Computed values

Q: What does MACE-MPA-0+D3(BJ) (machine-learned potential) give for tetragonal ClCu2I in P4mm?
A: The formation energy is -0.36 eV/atom.

Q: What does GGA-PBEsol give for rhombohedral Al2N5Sc2Y in R-3m?
A: The formation energy is -1.63 eV/atom.

Measurements on Ta2O5 (phase not stated) find a formation enthalpy of -489 kcal/mol, or -3.029 eV/atom (298 K).
Task: estimate the LAK result for Ta2O5 in Pmm2 (remark: doubtful: it includes the strain energy of another functional's geometry).
Answer: formation energy -3.18 eV/atom

Task: estimate the SevenNet-0 (machine-learned potential) result for monoclinic MgO6Si2Sn in C2/c.
Answer: formation energy -2.47 eV/atom

Q: What does r²SCAN give for Pb2NbSnO6 in P4/mmm?
A: The formation energy is -1.84 eV/atom.

Q: What does MACE-MPA-0 (machine-learned potential) give for rhombohedral HgSSnTe in R3m?
A: The formation energy is -0.11 eV/atom.

Q: What does MACE-MPA-0 (machine-learned potential) give for monoclinic C2NbTa in C2/m?
A: The formation energy is -0.60 eV/atom.

As measured, GaSb (zincblende, F-43m) has a formation enthalpy of -44 kJ/mol, or -0.228 eV/atom (298 K).
Task: estimate the PET-MAD-S 1.6 (machine-learned potential) result for rocksalt GaSb.
Answer: formation energy 0.06 eV/atom